Computed values

ωB97X-D3(BJ) gives the gas-phase TS connecting SiH$_3$N(CH$_3$)$_2$ + H$_2$O$_2$ with SiH$_2$(N(CH$_3$)$_2$)(OOH) + H$_2$ by protolysis (on the singlet potential energy surface) a length of the Si-H bond being cleaved of 1.80 Å, a Mayer bond order of the scissile silicon–hydrogen bond of 0.45, a length of the H-O bond being cleaved of 1.29 Å, a Mayer bond order of the scissile hydrogen–oxygen bond of 0.33, a r_Si–O (forming bond) of 1.99 Å and a Mayer's bond order for the nascent silicon-oxygen bond of 0.53.
ωB97X-D3(BJ) predicts that the reactant complex of the gas-phase protolysis SiH3N(CH3)2 + CH3C(O)OH → SiH2(N(CH3)2)(OC(CH3)(O)) + H2 (singlet state) has a Si-H internuclear distance for the bond broken in going from reactants to products of 1.48 Å, a Mayer bond index of the Si-H bond that the reaction cleaves of 0.96, a H-O internuclear distance for the bond broken in going from reactants to products of 1.01 Å, a Mayer bond index of the H-O bond that the reaction cleaves of 0.89, a Si-O internuclear distance for the bond formed in going from reactants to products of 3.66 Å and a silicon-oxygen bond order from Mayer analysis for the bond that the reaction forms of 0.00.
B3LYP-D4/C-PCM gives the intermediate in the aqueous oxidation of the Si-H bond of Si(SiH3)2F-H (a cluster model of silicon) by peracetic acid with HF (3 further explicit waters, etchant at 1 mol/L, its parts already together, multistep oxidation; at this point: adduct) a Si-H bond distance (bond to the leaving group) of 1.488 Å, a new Si–O bond length of 2.002 Å and an entering group–reaction centre–leaving group bond angle of 79 deg.
ωB97X-D3(BJ) gives the reactant complex of the gas-phase protolysis SiH(N(CH3)2)3 + HCl → SiCl(N(CH3)2)3 + H2 (singlet state) a Si-H internuclear distance for the bond broken in going from reactants to products of 1.49 Å, a Mayer bond index of the Si-H bond that the reaction cleaves of 0.98, a H-Cl internuclear distance for the bond broken in going from reactants to products of 1.37 Å, a Mayer bond index of the H-Cl bond that the reaction cleaves of 0.82, a Si-Cl internuclear distance for the bond formed in going from reactants to products of 3.83 Å and a silicon-chlorine bond order from Mayer analysis for the bond that the reaction forms of 0.04.